First-principles data

* zinc-blende GaP, Rh_Ga: HSE06 distance from the Rh atom to its nearest neighbour, P (charge 0) 2.26 Å, displacement of the Rh atom from the lattice site (charge 0) 0.25 Å, distance from the Rh atom to its nearest neighbour, P (charge -1) 2.27 Å, displacement of the Rh atom from the lattice site (charge -1) 0.17 Å, distance from the Rh atom to its nearest neighbour, P (charge -2) 2.27 Å, displacement of the Rh atom from the lattice site (charge -2) 0.19 Å
* cubic Al3GaP4 (P-43m, cubic), Rh_Ga, alloy with an ordered atomic arrangement: HSE06 distance from the Rh atom to its nearest neighbour, P (charge -2) 2.34 Å, displacement of the Rh atom from the lattice site (charge -2) 0.16 Å